Calculated properties

DFT-r2SCAN run on BaAu3Ge, (100) film, about 12 Å thick (on the ordered crystal's own axes), with Cu for the outermost Au finished: WF = 3.19 eV
DFT-HSE06 run on La2Mg2Sb2N (001) (#139), 8.0 Å thick film finished: WF = 1.69 eV
DFT-HSE06 run on PdAu4Al (Amm2), (010) surface, 8.0 Å film finished: WF = 4.76 eV
DFT-PBEsol run on Nb2CSi (P63/mmc), (11-20) surface, 4.8 Å film finished: WF = 4.12 eV
r2SCAN+SOC run on Pd7Cu5 (C2/m), (100) surface, 3.6 Å film finished: WF = 4.63 eV
BEEF-vdW run on CoPtGe4 (cobalt platinum germanide) (#166), (11-20) facet, 8.1 Å thick film finished: WF = 4.94 eV
DFT-HSE06 run on Pd-Ni-Sn compound PdNi2Sn4 (#12), (110) facet, 3.9 Å thick film finished: WF = 4.55 eV
r2SCAN+rVV10 run on ZrTaC2 (zirconium tantalum carbide) (#59), (010) facet, 6.8 Å thick film finished: WF = 3.42 eV
DFT-PBEsol run on Ba3AlN3 (barium aluminum nitride) (#176), (11-20) facet, 8.0 Å thick film finished: WF = 2.45 eV
r2SCAN+rVV10 run on MnSr2O3F (100) (#129), 9.5 Å thick film (remark: not the ground state) finished: WF = 2.73 eV
rev-vdW-DF2 run on BaPdAs, (11-20) film, about 9 Å thick, with Pt for the outermost Pd finished: WF = 3.51 eV
DFT-r2SCAN run on TiGe (titanium germanide) (#63), (001) facet, 9.2 Å thick film finished: WF = 3.97 eV
DFT-r2SCAN run on Ti4N3 (titanium nitride) (#139), (100) facet, 8.4 Å thick film finished: WF = 2.91 eV
DFT-PBEsol run on Mo3TaS4Se4, isolated sheet (remark: doubtful) finished: WF = 5.43 eV
DFT (LDA) run on L12 Pt3Mn (311), 7.0 Å thick film finished: WF = 5.28 eV
r2SCAN+D3(BJ)-ATM run on Mg-Ir-Al compound Mg2IrAl3 (#194), (10-10) facet, 13.6 Å thick film finished: WF = 3.81 eV
DFT-PBEsol run on L12 Al3Zr (111) (#221), 9.4 Å thick film finished: WF = 4.45 eV [experiment: Al3Zr (phase not stated): work function 3.31 eV (1400 K, approximate)]
SOGGA run on Ti2WSiC4 (11-20) (#156), 8.1 Å thick film finished: WF = 4.00 eV
DFT-r2SCAN run on MgV4AlC2 (magnesium vanadium aluminum carbide) (#187), (11-20) facet, 5.8 Å thick film finished: WF = 3.60 eV
DFT-PBEsol run on Hf-Nb-Sn compound HfNb2Sn (#11), (100) facet, 12.7 Å thick film finished: WF = 3.94 eV
DFT-HSE06 run on IrSbAs, (001) film, about 9 Å thick (on the ordered crystal's own axes), with Bi for the outermost As (remark: doubtful: this k-mesh is coarse for a metal) finished: WF = 4.57 eV
HISS run on U-Fe-Sn compound U2Fe2Sn (#127), (100) facet, 10.8 Å thick film finished: WF = 3.49 eV
DFT-r2SCAN run on Zr-Mo-Cu compound Zr2MoCu, film, in (110) orientation,, around 7 angstroms thick, outermost copper swapped out for nickel finished: WF = 4.16 eV
DFT (LDA) run on Cs2NaTiBr6 (cesium sodium titanium bromide) (#225), (110) facet, 11.5 Å thick film finished: WF = 4.09 eV